[r2SCAN] γ′-Fe4N (Pm-3m): highest magnetic moment on any atom = 3.12 Bohr magnetons, saturation magnetization = 2.33 T, absolute spin polarisation at the Fermi level = 60 %, FM stabilisation energy against the most favourable competing order = 272 meV per magnetic atom [observed: ordered moment = 2.01 μB (γ', for Fe, Fe(II) face-centre site, neutron or hyperfine field), saturation magnetisation = 1.8 T (γ', 298 K)]
[r2SCAN] 2H-NbSe₂ (P6₃/mmc, No. 194): magnitude of the largest tight-binding hopping matrix element of the frontier d bands = 0.852 eV, variation in orbital energy among the frontier d orbitals = 2.23 eV, frontier d-electron bandwidth W = 5.49 eV, number of dimensions spanned by the strong hopping paths = 2
[r²SCAN+rVV10] Sb2SiSe5 (P21/m): E_f = -0.34 eV per atom
[r²SCAN+U] Co₂Mn₃O₈ (Pmn2₁, No. 31): net magnetic moment μ = 0.23 μ_B/atom
[r²SCAN+U+rVV10] CoSnF₄ (P2₁, No. 4): average volume per atom = 14.2 A^3/atom
[HSE06] Rb₂Sn₂O₃ (R3̄m, No. 166): computed energy gap = 1.74 eV
[r2SCAN] SrScF₅ (P1̄, No. 2): E_f = -4.21 eV per atom
[r2SCAN] ZnInSnSb₃ (P3m1, No. 156): average volume per atom = 33.0 A^3/atom
[r²SCAN+rVV10] Zr3NbFe8 (P-4m2), (210) surface: specific surface energy = 2.82 J/m²
[r²SCAN+rVV10] YNi₄PSe₄ (P3m1, No. 156): E_f = -0.71 eV per atom
[r²SCAN+rVV10] Sn₃Sb₂ (R3̄m, No. 166): mass per unit volume = 6.88 g/cm^3, cohesive energy (E_coh) = 3.19 eV per atom, electronic DOS g(EF) = 0.373 per eV per atom
[r2SCAN] YMo₂N₅ (Cmcm, No. 63): E_f = -0.70 eV per atom